First-principles data

[ωB97M-V//ωB97X-D3(BJ)] gas-phase insertion SiH(N(CH3)2)3 + SiCl2 → CH3N(CH3)Si(N(CH3)2)(SiHCl2)N(CH3)CH3: reaction enthalpy at 298 K = -133.7 kJ/mol, Gibbs energy of reaction at 100 °C and 1 bar = -68.3 kJ/mol, Gibbs energy of reaction at 200 °C and 1 bar = -49.9 kJ/mol, Gibbs energy of reaction at 300 °C and 1 bar = -31.6 kJ/mol, Gibbs energy of reaction at 400 °C and 1 bar = -13.4 kJ/mol
[PW6B95-D3(BJ)//ωB97X-D3(BJ)] gas-phase silylation Rh(hfac)(CO)2 + SiHCl3 → Rh(SiCl3)(CO)2 + Hhfac, Hhfac: hexafluoroacetylacetone (enol), hfac: hexafluoroacetylacetonate (remark: not checked against measurements; an atom bridges the metal and another atom in the product): reaction enthalpy at 298 K = 87.6 kJ/mol
[PW6B95-D3(BJ)//ωB97X-D3(BJ)] gas-phase abstraction Al(CH3CH(CH3)O)(CH3)2 + O -> Al(CH3C(CH3)O)(CH3)2 + OH: reaction enthalpy at 298 K = -50.2 kJ/mol
[PW6B95-D3(BJ)//ωB97X-D3(BJ)] gas-phase oxidative addition NbCp(CO)3 + HI → NbHCpI(CO)3 (remark: the same calculation in ωB97M-V missed its lab check on transition metals' reaction enthalpies): reaction enthalpy at 298 K = -190.7 kJ/mol
[PW6B95-D3(BJ)//ωB97X-D3(BJ)] homogeneous gas reaction in which TaH2I3 and SiH4 swap ligands to yield TaH3I2 and SiH3I (remark: not checked against measurements): reaction enthalpy at 298 K = 86.6 kJ/mol
[CCSD(T)//ωB97X-D3(BJ)] gas-phase insertion reaction of SiHCl with WF6 giving W(SiHClF)F5 (remark: the same calculation in ωB97M-V missed its lab check on transition metals' reaction enthalpies): reaction enthalpy at 298 K = -164.4 kJ/mol
[r2SCAN-D4//ωB97X-D3(BJ)] formation of Si(OCH2)(OCH3)3 and OH from Si(OCH3)4 and a free O atom via gas-phase abstraction: reaction enthalpy at 298 K = -49.2 kJ/mol
[ωB97M-V//ωB97X-D3(BJ)] the gas-phase ligand exchange MoO2(acac)2 + SiH(CH3)3 → MoH(O)2(acac) + Si(CH3)3(OC(CH3)(CHC(CH3)(O))), acac: acetylacetonate (remark: not checked against measurements): reaction enthalpy at 298 K = 57.2 kJ/mol, Gibbs energy of reaction at 100 °C and 1 bar = 40.9 kJ/mol, Gibbs energy of reaction at 200 °C and 1 bar = 37.3 kJ/mol, Gibbs energy of reaction at 300 °C and 1 bar = 33.7 kJ/mol, Gibbs energy of reaction at 400 °C and 1 bar = 30.3 kJ/mol
[PBE0-D3(BJ)//ωB97X-D3(BJ)] gas-phase insertion reaction of SiHCl with HfI4 giving Hf(SiHClI)I3 (remark: the same calculation in ωB97M-V missed its lab check on transition metals' reaction enthalpies; the bond is only partly broken in the product): reaction enthalpy at 298 K = -125.2 kJ/mol
[CCSD(T)//ωB97X-D3(BJ)] silylation channel of the gas-phase GeH4 + Si2Cl6 reaction leading to GeH3SiCl3 + SiHCl3 (remark: not checked against measurements): reaction enthalpy at 298 K = -19.8 kJ/mol
[CCSD(T)//ωB97X-D3(BJ)] reaction of SiBr4 with CH3SH to form SiBr3SCH3 and HBr in the gas phase: reaction enthalpy at 298 K = 12.9 kJ/mol
[ωB97M-V//ωB97X-D3(BJ)] the gas-phase ligand exchange CoCl2 + AlH(CH3)2 → CoHCl + Al(CH3)2Cl (remark: not checked against measurements): reaction enthalpy at 298 K = -16.5 kJ/mol, Gibbs energy of reaction at 100 °C and 1 bar = -18.9 kJ/mol, Gibbs energy of reaction at 200 °C and 1 bar = -20.2 kJ/mol, Gibbs energy of reaction at 300 °C and 1 bar = -21.6 kJ/mol, Gibbs energy of reaction at 400 °C and 1 bar = -23.1 kJ/mol
[PBE0-D3(BJ)//ωB97X-D3(BJ)] the gas-phase protolysis Al(CH3CH(CH3)O)(CH3)2 + CH3OH → Al(CH3O)(CH3)2 + CH3CH(CH3)OH: reaction enthalpy at 298 K = 1.1 kJ/mol
[CCSD(T)//ωB97X-D3(BJ)] reaction of Ta(NH2)Cl4 with NH3 to form Ta(NH2)2Cl3 and HCl in the gas phase (remark: the same calculation in ωB97M-V missed its lab check on transition metals' reaction enthalpies): reaction enthalpy at 298 K = 38.3 kJ/mol
[CCSD(T)//ωB97X-D3(BJ)] homogeneous gas reaction in which Al(CH3)2Cl and SiH2I2 swap ligands to yield Al(CH3)ClI and SiH2ICH3 (remark: not checked against measurements): reaction enthalpy at 298 K = -74.7 kJ/mol
[r2SCAN-D4//ωB97X-D3(BJ)] homogeneous gas reaction in which RhCl(CO)2 and Ga(CH3)3 swap ligands to yield Rh(CH3)(CO)2 and Ga(CH3)2Cl (remark: not checked against measurements): reaction enthalpy at 298 K = -11.7 kJ/mol
[r2SCAN-D4//ωB97X-D3(BJ)] the gas-phase protolysis Ti(NH2)2Br2 + NH3 → Ti(NH2)3Br + HBr (remark: the same calculation in ωB97M-V missed its lab check on transition metals' reaction enthalpies): reaction enthalpy at 298 K = 82.1 kJ/mol
[PBE0-D3(BJ)//ωB97X-D3(BJ)] the gas-phase protolysis Mo((CH3)3CN)2Cl2 + N2H4 → Mo((CH3)3CN)2(NH2NH)Cl + HCl (remark: the same calculation in ωB97M-V missed its lab check on transition metals' reaction enthalpies): reaction enthalpy at 298 K = 42.6 kJ/mol
[r2SCAN-D4//ωB97X-D3(BJ)] reaction of IrF5I with HI to form IrF4I2 and HF in the gas phase (remark: the same calculation in ωB97M-V missed its lab check on transition metals' reaction enthalpies; a species has a lower, rearranged form; strong spin-orbit coupling is left out): reaction enthalpy at 298 K = -81.0 kJ/mol
[CCSD(T)//ωB97X-D3(BJ)] reaction of IrH3F3 with H2 to form IrH4F2 and HF in the gas phase (remark: the same calculation in ωB97M-V missed its lab check on transition metals' reaction enthalpies; a species has a lower, rearranged form; strong spin-orbit coupling is left out; a species is a high-lying quartet, not what would really form): reaction enthalpy at 298 K = -29.6 kJ/mol
[r2SCAN-D4//ωB97X-D3(BJ)] homogeneous gas reaction in which SnCl2 and SiH2Cl2 swap ligands to yield SnHCl and SiHCl3 (remark: not checked against measurements): reaction enthalpy at 298 K = 58.1 kJ/mol
[CCSD(T)//ωB97X-D3(BJ)] the gas-phase oxidative addition W(CO)5 + HBr → WHBr(CO)5 (remark: the same calculation in ωB97M-V missed its lab check on transition metals' reaction enthalpies; the path may end in a higher isomer of the product): reaction enthalpy at 298 K = -131.9 kJ/mol
[PW6B95-D3(BJ)//ωB97X-D3(BJ)] the gas-phase abstraction Ti(N(CH3)2)3Cp + OH → Ti(CH3NCH2)(N(CH3)2)2Cp + H2O (remark: the same calculation in ωB97M-V missed its lab check on transition metals' reaction enthalpies): reaction enthalpy at 298 K = -158.1 kJ/mol
[r2SCAN-D4//ωB97X-D3(BJ)] reaction of SiH(CH3)3 with HBr to form SiHBr(CH3)2 and CH4 in the gas phase: reaction enthalpy at 298 K = -106.8 kJ/mol